First-principles data

CaMn2Bi2(11-1) surface (space group P2_1/m, no. 11); band alignment (HSE06, as a correction to r²SCAN+rVV10) (remark: about 0.4 eV less on a face of like energy); barrier height min(Φ_e, Φ_h) from GaAs at the HSE06 level: -1.30 eV; hole barrier height Φ_h from GaAs (HSE06, most stable facet): -1.30 eV
Zr6Nb6C11(22-1) surface (space group C2/m, no. 12); r²SCAN; E_vac − E_F: 3.17 eV